Formula; Space group; Method; Calculated band gap [eV]
ZrAl3ZnN5; P3m1; HSE06; 1.26
Zr3Te2S2Cl4; P2/m; HSEsol; 1.06
Cd3BaK2; P63/mmc; r²SCAN; 0.00
GaSbO4; I41md; HSEsol; 3.09
GdKF4; P4/mmm; r²SCAN; 5.90
In2AgS3I; Cm; HSE06; 1.74
YKSiS4; P21; HSEsol; 3.77
Sr2NbN3; C2/c; HSE06; 3.43
TaNF; Pmmn; r²SCAN; 0.00
Li3FeN2; Ibam; HSE06; 3.13
V2Ag6O7; R-3; HSE06; 1.61
Tl3ScF6; C2/c; HSE06; 4.81
PtLu3; Pm-3m; PBE; 0.00
Fe3ZnO4; C2/c; PBE+U; 0.92
PdRb2H4; P42/mnm; HSE06; 4.33
Cs2ZnBrCl3; Pnma; HSEsol; 5.76